Computed values

GaMnBa2Se5 in No. 36 | r2SCAN+rVV10 | Fermi-level density of states: 0.26 per eV per atom
Er2NiSn6 in Cmmm | DFT (r2SCAN) | Fermi-level density of states: 0.31 per eV per atom
IrRh3Ni in No. 2 | DFT (r2SCAN) | Fermi-level density of states: 1.24 per eV per atom
Pt4NiTa in No. 65 | DFT (r2SCAN) | Fermi-level density of states: 0.68 per eV per atom
Ta3Mn in Immm | DFT (r2SCAN) | Fermi-level density of states: 0.63 per eV per atom
Ni2Co3Y in No. 191 | DFT (r2SCAN) | Fermi-level density of states: 0.90 per eV per atom
Ru5Mg2SiB2 in No. 127 | DFT (r2SCAN) | Fermi-level density of states: 0.67 per eV per atom
Ir2RuY3 in No. 164 | DFT (r2SCAN) | Fermi-level density of states: 0.36 per eV per atom